DFT results

1. monoclinic SrGa2GeSiO8 (space group P2_1/c, no. 14): the Bethe-Salpeter equation (on r2SCAN's bands) BSE-calculated electron–hole binding energy of the lowest-lying spin-singlet exciton 0.856 eV, energy of the first bright exciton relative to the lowest singlet exciton 44 meV, energy spacing from the lowest singlet exciton (S1) to the first nondark one 44 meV, total oscillator strength density of the lowest-lying bright exciton 0.16 per nm³, oscillator strength of the first bright exciton along its strongest polarization direction 0.5 per nm³, singlet–triplet exchange splitting of the lowest exciton 189.7 meV
2. Lu2MgSnO6 (space group P21/c): the Bethe-Salpeter equation (on r2SCAN's bands) BSE-calculated electron–hole binding energy of the lowest-lying spin-singlet exciton 0.341 eV, energy of the first bright exciton relative to the lowest singlet exciton 0.000 meV, energy spacing from the lowest singlet exciton (S1) to the first nondark one 0.000 meV, total oscillator strength density of the lowest-lying bright exciton 0.65 per nm³, oscillator strength of the first bright exciton along its strongest polarization direction 1.9 per nm³